formula & case & method & remark & position of the filled H Kohn–Sham state relative to the CBM at charge -1 [eV] \\
\hline
interstitial H in non-crystalline Sn-Zn oxide of metal ratio Sn:Zn = 2:1 & site average & r2SCAN & a learned potential made the glass; probably too shallow; leaves out levels buried in the valence band, so may be too shallow & -0.87 \\
interstitial H in amorphous In-Ge oxide (In:Ge = 5:1) & mean over sites & HSE06 (relaxed in HSE06) & a learned potential made the glass; probably too shallow; leaves out levels buried in the valence band, so may be too shallow & -1.80 \\
H interstitial in amorphous In-Ga-Sn-O (In:Ga:Sn = 1:1:1) & site average & DD-PBE0 & a learned potential made the glass; leaves out levels buried in the valence band, so may be too shallow & -2.71 \\